First-principles data

Co1 Ir2 Mo1 [Amm2] by r2SCAN -> formation energy from the elements -0.2 eV/atom